* clean α-Al2O3(0001) slab, surface Al atom (bonded to 5 O; 1.5 Å below the adsorbate-free surface's top heavy atom) beside intact adsorbed WF6, coverage 0.73 per nm²: PBEsol ΔSCF on r2SCAN+rVV10 geometries (remark: its lab check passed, but had no case like this; partly dissociated, with a bond stretched by over 18%; at best metastable, as a reacted form is lower; a bond of the surface opens) ΔBE(Al 2p3/2) vs. the substrate peak 0.24 eV